SnSi3O6 (space group R3), on the lattice of SnGe3O6
functional: r2SCAN+rVV10
average nearest-neighbour interatomic distance: 1.879 Å
mean first-shell distance at the Si site: 1.874 Å

Hf3Ta3Si4 (space group Amm2), +2% uniaxial strain along [100], other dimensions held
functional: r²SCAN
average nearest-neighbour interatomic distance: 2.562 Å
shortest bond length from Ta to its first coordination sphere: 2.634 Å
distance from tantalum to the furthest atom in its first coordination sphere: 2.756 Å

Bi2Te3-type In2Te3 (space group R-3m, no. 166), uniaxial strain ∥ [11-20]: +2.25%, transverse dimensions constant
functional: r2SCAN+D3(BJ)
average nearest-neighbour interatomic distance: 2.930 Å
shortest bond length from In to its first coordination sphere: 2.880 Å
distance from indium to the furthest atom in its first coordination sphere: 3.184 Å

hexagonal BaTiAs2 (space group P63/mmc, no. 194), in the BaHfAs2 lattice
functional: r²SCAN
average nearest-neighbour interatomic distance: 2.859 Å
⟨d⟩ from the Ti site to its 6 NNs: 2.711 Å

YAu2Sn2 (space group P4/nmm), on the lattice of YCu2Sn2
functional: GGA-PBEsol
average nearest-neighbour interatomic distance: 2.658 Å
mean first-shell distance at the Au site: 2.577 Å

B4 ZnO, sheared by +2.25% between the [11-20] and [1-100] axes
functional: HSE
average nearest-neighbour interatomic distance: 1.982 Å
shortest bond length from O to its first coordination sphere: 1.982 Å
distance from oxygen to the furthest atom in its first coordination sphere: 1.992 Å

monoclinic Ag2AuSb4 (space group C2/m, no. 12), +1% biaxial strain in (001), no Poisson relaxation
functional: r²SCAN
average nearest-neighbour interatomic distance: 2.861 Å
shortest bond length from Au to its first coordination sphere: 2.816 Å
distance from gold to the furthest atom in its first coordination sphere: 2.940 Å

BaZrN2 (space group P4/nmm), +3% uniaxial strain along [001], other dimensions held
functional: HSE
average nearest-neighbour interatomic distance: 2.272 Å
shortest bond length from N to its first coordination sphere: 2.001 Å
distance from nitrogen to the furthest atom in its first coordination sphere: 2.209 Å

Sc4RhCu2In (space group R-3m), +4.5% shear strain between [0001] and [1-100]
functional: r²SCAN
average nearest-neighbour interatomic distance: 2.765 Å
shortest bond length from Cu to its first coordination sphere: 2.779 Å
distance from copper to the furthest atom in its first coordination sphere: 3.463 Å

AgCu2GaS4 (space group Pmn21), on the lattice of AgCd2GaS4
functional: r²SCAN
average nearest-neighbour interatomic distance: 2.426 Å
⟨d⟩ from the Cu site to its 4 NNs: 2.430 Å

tetragonal Fe4CoPt3 (space group P4/mmm, no. 123), in the Fe4CoNi3 lattice
functional: GGA-PBEsol
average nearest-neighbour interatomic distance: 2.415 Å
⟨d⟩ from the Pt site to its 12 NNs: 2.517 Å

orthorhombic Ba2HgAs2 (space group Cmc21, no. 36), -2.4% biaxial strain in (001), no Poisson relaxation
functional: HSE
average nearest-neighbour interatomic distance: 2.931 Å
shortest bond length from Ba to its first coordination sphere: 3.164 Å
distance from barium to the furthest atom in its first coordination sphere: 3.443 Å

monoclinic In5AlP4Sb2 (space group Cm, no. 8), uniaxial strain ∥ [010]: +1%, transverse dimensions constant
functional: r²SCAN
average nearest-neighbour interatomic distance: 2.552 Å
shortest bond length from Sb to its first coordination sphere: 2.638 Å
distance from antimony to the furthest atom in its first coordination sphere: 2.837 Å

hexagonal Pd2Al (space group P63/mmc, no. 194), in the Pd2Pb lattice
functional: r²SCAN
average nearest-neighbour interatomic distance: 2.752 Å
⟨d⟩ from the Al site to its 11 NNs: 2.920 Å

tetragonal Hf4AgIn3 (space group I4/mmm, no. 139), +3% biaxial strain in (100), no Poisson relaxation
functional: r²SCAN
average nearest-neighbour interatomic distance: 3.112 Å
shortest bond length from Hf to its first coordination sphere: 3.108 Å
distance from hafnium to the furthest atom in its first coordination sphere: 3.208 Å

orthorhombic Ta2MoO8 (space group Cmm2, no. 35), sheared by +4.5% between the [010] and [001] axes
functional: r²SCAN
remark: doubtful: the cells may differ in a second way, such as a distortion that only some of them made, so their differences needn't come from the stated change
average nearest-neighbour interatomic distance: 1.868 Å

cubic MnCo (space group Pm-3m, no. 221), uniaxial strain ∥ [001]: +4.5%, transverse dimensions constant
functional: GGA-PBEsol
average nearest-neighbour interatomic distance: 2.470 Å
shortest bond length from Co to its first coordination sphere: 2.470 Å
distance from cobalt to the furthest atom in its first coordination sphere: 2.470 Å

tetragonal Sr3Pb5O8 (space group I4mm, no. 107), in the Ba3Pb5O8 lattice
functional: r²SCAN
average nearest-neighbour interatomic distance: 2.344 Å
⟨d⟩ from the Sr site to its 4 NNs: 2.454 Å

rhombohedral Ag3TaSSe3 (space group R3m, no. 160), +2% biaxial strain in (11-20), no Poisson relaxation
functional: HSE
average nearest-neighbour interatomic distance: 2.461 Å
shortest bond length from Se to its first coordination sphere: 2.450 Å
distance from selenium to the furthest atom in its first coordination sphere: 2.699 Å

monoclinic AlAg2Cu5 (space group C2/m, no. 12), in the AlNi2Cu5 lattice
functional: GGA-PBEsol
average nearest-neighbour interatomic distance: 2.491 Å
⟨d⟩ from the Ag site to its 12 NNs: 2.521 Å

PdPbS (space group Pca21), on the lattice of PdSnS
functional: r²SCAN
average nearest-neighbour interatomic distance: 2.489 Å
⟨d⟩ from the Pb site to its 4 NNs: 2.690 Å

CrGe2 (space group P6222), on the lattice of CrSi2
functional: r²SCAN
average nearest-neighbour interatomic distance: 2.452 Å
⟨d⟩ from the Ge site to its 10 NNs: 2.494 Å

Li4SnSiS6 (space group P1), +4.5% uniaxial strain along [100], other dimensions held
functional: HSE
average nearest-neighbour interatomic distance: 2.279 Å
shortest bond length from S to its first coordination sphere: 2.081 Å
distance from sulfur to the furthest atom in its first coordination sphere: 2.685 Å

BaNa2GeSSe3 (space group Cm), +2% biaxial strain in the (001) plane, other dimensions held
functional: HSE
average nearest-neighbour interatomic distance: 2.553 Å
shortest bond length from Se to its first coordination sphere: 2.362 Å
distance from selenium to the furthest atom in its first coordination sphere: 2.373 Å